First-principles data

reaction S2F2(g) + e⁻ → SF⁺(g) + SF(g) + 2e⁻, parent molecule: disulfur difluoride
functional: CCSD(T)//ωB97X-D3(BJ)
remark: not checked against measurements
thermochemical onset at 0 K: 13.37 eV

polar orthorhombic (Pca21) Hf0.5Zr0.5O2, clamped to the polar phase's (001) plane at -1% biaxial strain, in its own lowest orientation, one quasi-random Hf16Zr16O64 cell
functional: LDA
remark: not checked against measurements
short lattice constant of the pseudocubic cell: 4.947 Å
middle pseudocubic lattice parameter: 5.049 Å
longest pseudocubic lattice constant: 5.146 Å

the gas-phase addition WOF4 + N2H4 → W(NH2NH)(OH)F4
functional: ωB97M-V//ωB97X-D3(BJ)
remark: not checked against measurements
ΔH‡ (298 K, singlet path, vs. separated reactants): 41.0 kJ mol⁻¹

gaseous PbF, name: lead monofluoride
functional: ωB97M-V//ωB97X-D3(BJ)
energy of the optimised cation relative to the vertically ionised molecule: -0.07 eV
energy change of the anion on relaxation from the neutral geometry: -0.06 eV

a free-standing (001) film of 2 cation layers cut from polar orthorhombic (Pca21) HfO2, polar axis c, with 2 H2O taken up on each face and 1 × (H⁺ taken off on the positive face and H⁺ added on the negative face) per 26 Å² cell
functional: HSE06 on r²SCAN+rVV10 geometries
remark: not checked against measurements; sensitive to the arrangement of H; the k-mesh can miss a band edge
electron affinity E_vac − E_C (bulk E_C, surface with positive bound polarization charge): 0.60 eV
bulk-based EA of the negatively polarized surface: 0.72 eV

dissociative electron ionisation of an isolated Ru(CO)2(N2) molecule into Ru(CO)(N2)⁺, neutral CO and 2 outgoing electrons
functional: PBE0-D3(BJ)//ωB97X-D3(BJ)
remark: not checked against measurements
thermochemical onset at 0 K: 9.33 eV

an isolated pair of neutral F and Au atoms, lowest electronic state found, head-on collision, by centre-of-mass energy
functional: scalar-relativistic LDA
remark: not checked against measurements
closest-approach distance at 1000 eV: 0.510 Å
closest-approach distance at 3000 eV: 0.3473 Å

a-In–Ga–Zn–O with cation ratio In:Ga:Zn = 1:1:4, Zn atom (neighbours O at 1.91, 1.91, 1.93 and 2.13 Å; nearest metal Zn at 2.71 Å), quenched sample no. 4, free of defects
functional: r2SCAN
remark: not checked against measurements; a learned potential made the glass
ΔE_B(Zn 1s, initial state) with respect to the pristine-film Zn average: 0.07 eV

aqueous conversion of [Cu(C6H5O7)(OH)(H2O)]²⁻ (distorted square pyramidal, doublet, ligand bound by 1 alcohol OH and 2 carboxyl O, protonated at coordinated alcohol O) to [Cu(C6H5O7)(OH)(H2O)2]²⁻ (square pyramidal, doublet, ligand bound by 1 alcohol OH and 1 carboxyl O, protonated at coordinated alcohol O), balanced by liquid water; ligand, in any protonation state: citrate
functional: PBE0-D3(BJ)/SMD//B3LYP-D4 with no outer waters
remark: not checked against measurements
standard Gibbs energy change at 25 °C: 13.7 kJ mol⁻¹

a regular O atom near the interface of amorphous HfO2 on amorphous In2O3, 3.2 Å into the amorphous HfO2 from interface 1, total charge +1, reaction: O-H → H on another O, sought towards the channel's middle
functional: HSE06
remark: one path at one site in one model; not checked against measurements
energy barrier from the initial state to the transition state: 0.47 eV
reverse energy barrier: 0.87 eV
energy of reaction (final minus initial state): -0.41 eV

Pca2_1 ZrO2 (100) slab in vacuum (6 cation layers), polar axis c, 1×2 cell, bare, doped with 1 Ge for Zr per 51 Å² cell, dopants in the outermost cation layer
functional: r²SCAN+rVV10
remark: not checked against measurements; the k-mesh can miss a band edge
ionization energy (IE) on the side nearer the dopant atoms: 7.55 eV
ionisation energy of the far face: 7.58 eV
electron affinity of the surface near the dopants: 3.54 eV
depth of the conduction band minimum below the vacuum level of the far face: 3.57 eV
theoretical band gap (counting any surface states): 4.02 eV

gas-phase ion-pair formation e⁻ + BCl2(NHMe) → BCl(NHMe)⁺ + Cl⁻ + e⁻
functional: B2GP-PLYP-D3(BJ)//ωB97X-D3(BJ)
remark: not checked against measurements
thermochemical onset at 0 K: 8.17 eV